alpha-Al₂O₃ (R3̄c, rhombohedral), Hᵢ–Ga_Al, net spin moment: 0 μB for charge +1, 1 μB for charge 0, metastable defect configuration for charge +1
functional: DD-r2SCAN
remark: one charge is never the lowest (negative U); such values missed their lab check
vertical photoionization energy (electron release from charge 0): 7.82 eV
vertical emission energy if radiative (hole capture at charge 0): 2.33 eV